{"formula": "Mg at the Σ13 (431)[-111] symmetric tilt grain boundary in fcc Cu", "case": "substituting for Cu, 1.02 solute atoms per nm²", "xc": "PBEsol + Landauer transport", "remark": "the same calculation in r2SCAN missed its lab check on pure metals' clean boundaries; may not be converged", "excess specific resistance relative to the clean boundary [fΩ m²]": -0.003, "area-normalized resistance [fΩ m²]": 0.138, "average electron reflection coefficient [%]": 13.8, "Landauer conductance per unit area [×10¹⁵ S/m²]": 0.9984}
{"formula": "O at the Σ5(001) twist GB in fcc Ir", "case": "substitutional solute on the Ir site, 2.71 atoms nm⁻²", "xc": "r2SCAN + Landauer transport", "remark": "this method missed its lab check on pure metals' clean boundaries; may not be converged", "excess specific resistance relative to the clean boundary [fΩ m²]": 0.199, "area-normalized resistance [fΩ m²]": 0.803, "average electron reflection coefficient [%]": 61.9, "Landauer conductance per unit area [×10¹⁵ S/m²]": 0.7711}
{"formula": "Ti substituting for Ni at the (111) twin boundary in MnP-type NiSi", "case": "0.88 solute atoms per nm²", "xc": "r2SCAN + Landauer transport", "remark": "this method missed its lab check on pure metals' clean boundaries; may not be converged", "excess specific resistance relative to the clean boundary [fΩ m²]": 0.18, "area-normalized resistance [fΩ m²]": 1.73, "average electron reflection coefficient [%]": 51.5, "Landauer conductance per unit area [×10¹⁵ S/m²]": 0.2971}
{"formula": "cobalt incorporated on the ruthenium sublattice at the Σ5 (210) symmetric tilt grain boundary about [001] in CsCl-type RuAl", "case": "2.51 solute atoms/nm²", "xc": "LDA + Landauer transport", "remark": "the same calculation in r2SCAN missed its lab check on pure metals' clean boundaries; the functionals differ widely on the added resistance; what a magnetic solute adds depends strongly on the functional; may not be converged; its magnetic state is unsure", "excess specific resistance relative to the clean boundary [fΩ m²]": 0.15, "area-normalized resistance [fΩ m²]": 1.83, "average electron reflection coefficient [%]": 71.1, "Landauer conductance per unit area [×10¹⁵ S/m²]": 0.3882}
{"formula": "Ru replacing Si at the (101) twin boundary of C54-type TiSi₂", "case": "solute loading 2.49 atoms nm⁻², a the shortest axis, c the longest", "xc": "r2SCAN + Landauer transport", "remark": "this method missed its lab check on pure metals' clean boundaries; may not be converged", "excess specific resistance relative to the clean boundary [fΩ m²]": 0.707, "area-normalized resistance [fΩ m²]": 1.69, "average electron reflection coefficient [%]": 52.1, "Landauer conductance per unit area [×10¹⁵ S/m²]": 0.3084}
{"formula": "Cu at the Σ3 (111) symmetric tilt boundary about [1-10] in bcc W", "case": "interstitial solute, areal density 1.44 nm⁻²", "xc": "PBEsol + SOC + Landauer transport", "remark": "the same calculation in r2SCAN missed its lab check on pure metals' clean boundaries; may not be converged", "excess specific resistance relative to the clean boundary [fΩ m²]": -0.16, "area-normalized resistance [fΩ m²]": 1.28, "average electron reflection coefficient [%]": 50.3, "Landauer conductance per unit area [×10¹⁵ S/m²]": 0.3936}
{"formula": "interstitial F at the Σ3 (112)[1-10] symmetric tilt grain boundary in L12 Al3Sc", "case": "1.22 solute atoms/nm²", "xc": "LAK + Landauer transport", "remark": "the same calculation in r2SCAN missed its lab check on pure metals' clean boundaries; may not be converged", "excess specific resistance relative to the clean boundary [fΩ m²]": -0.040, "area-normalized resistance [fΩ m²]": 1.74, "average electron reflection coefficient [%]": 49.4, "Landauer conductance per unit area [×10¹⁵ S/m²]": 0.2838}